DFT results

According to r2SCAN meta-GGA, Ta2WMo2Si3 [No. 72] has a mean atoms-in-molecules (AIM) basin volume for Ta of 14.1 Å³, a mean atoms-in-molecules (AIM) basin volume for W of 15.7 Å³, a mean atoms-in-molecules (AIM) basin volume for Mo of 15.1 Å³ and a mean atoms-in-molecules (AIM) basin volume for Si of 15.0 Å³.